We ran r2SCANh on B2AsP in Pmc21 (remark: doubtful: it includes the strain energy of another functional's geometry) and found that its energy of mixing from BP and BAs in the P63mc structure is 8.391 meV/atom.

When B4As3P in Cm is calculated with r2SCAN+D3(BJ) (remark: doubtful: it includes the strain energy of another functional's geometry), the energy of mixing from BP and BAs in the P63mc structure is 13.07 meV/atom.

When B4AsP3 in Cm is calculated with RPA@r2SCAN, the energy of mixing from BP and BAs in the P63mc structure is 15.04 meV/atom.